Calculated properties

* protonolysis reaction PtF6(g) + HBr(g) → PtBrF5(g) + HF(g): ωB97X-D3(BJ) d(Pt–Br) of the new bond in the first product 2.44 Å, Mayer bond index for the Pt-Br bond formed in the first product 0.63, charge on Pt in the first product from Hirshfeld population analysis 0.84 e, r_H–F (new bond in product 2) 0.93 Å, Mayer bond order of the second product's new hydrogen–fluorine bond 0.97